DFT results

We ran r2SCAN meta-GGA on orthorhombic Ag₃Ni (Pmmm) and found that its calculated band gap is 0.0 eV.

We ran r2SCAN+SOC on monoclinic Pt₂Sr₂Si₃Ge₃ (C2) and found that its calculated band gap is 0.0 eV.

When monoclinic SnZrTiS₆ (Cm) (+1.6% biaxial strain in the (001) plane, other dimensions held) is calculated with DD-RSH-CAM, the calculated band gap is 1.5 eV.

We ran vdW-DF3-opt2 on hexagonal PdSrP (P6₃/mmc) and found that its calculated band gap is 0.0 eV.

When tetragonal PoGa₂S₄ (I4/m) is calculated with MN15-L, the calculated band gap is 2.1 eV.

When hexagonal CuZnBa (P-6m2) (on the lattice of BaAuCu) is calculated with DFT (PBEsol), the calculated band gap is 0.0 eV.

We ran DD-PBE0 on trigonal B₆AsN₅ (P31m) and found that its calculated band gap is 4.9 eV.

We ran AM05 on monoclinic PbTl₂HgCl₄ (C2/m) (-1% biaxial strain in the (100) plane) and found that its calculated band gap is 1.9 eV.

We ran DFT (PBEsol) on triclinic ordered Cr₄Al₀.₅In₀.₅ (P-1) (remark: not the ground state; doubtful: it relaxed to a cell whose proportions differ from the given one's by over 8%) and found that its calculated band gap is 0.0 eV.

We ran HSE06+D3(BJ) on HfSnSe4 (C2/m) (on the lattice of HfSnS4) and found that its calculated band gap is 0.0 eV.

When Ga3BN4 (P63mc) is calculated with HSE12, the calculated band gap is 4.2 eV.

When trigonal Pd₂MnO₆ (P-31m) is calculated with LDA (VWN), the calculated band gap is 0.6 eV.

We ran GW (G0W0 from r2SCAN) on rhombohedral Ga₃In₄P₇ (R3m) and found that its calculated band gap is 1.6 eV.

We ran HSE06 hybrid DFT on tetragonal Zn₂CdMgS₄ (I-42m) and found that its calculated band gap is 3.2 eV.

We ran HSE06 hybrid DFT on rhombohedral ZnMg₅S₃Se₃ (R3) and found that its calculated band gap is 3.6 eV.

When wolframite-type indium vanadate (P2/c) is calculated with GW (G0W0 from r2SCAN), the calculated band gap is 3.0 eV.

When trigonal Pt₂Zr₄CN (P-3m1) is calculated with HSE06 hybrid DFT, the calculated band gap is 0.0 eV.

We ran HSE06 hybrid DFT on Sc6NiRu2Ir3 (C2/m) (+3% uniaxial strain along [010], other dimensions held) and found that its calculated band gap is 0.0 eV.

We ran DFT (PBEsol) on rhombohedral ordered ScTe₀.₅S₀.₅ (R3m) (+1% biaxial strain in the (11-20) plane) and found that its calculated band gap is 0.0 eV.

We ran HSE06 hybrid DFT on GeSiCSn (P3m1) and found that its calculated band gap is 0.0 eV.

We ran DFT (PBEsol) on Ag2PtF6 (R-3) (+0.75% shear strain between [1-100] and [0001]) and found that its calculated band gap is 2.2 eV.

We ran HSE06 hybrid DFT on orthorhombic Fe₂Ca₃O₅ (Immm) (remark: doubtful) and found that its calculated band gap is 0.8 eV.

When LiZrIrSn (F-43m) is calculated with AM05, the calculated band gap is 1.5 eV.

We ran r2SCAN meta-GGA on trigonal InAl₅As₄Bi₂ (P3m1) (on the lattice of InAl5As4Sb2) and found that its calculated band gap is 0.0 eV.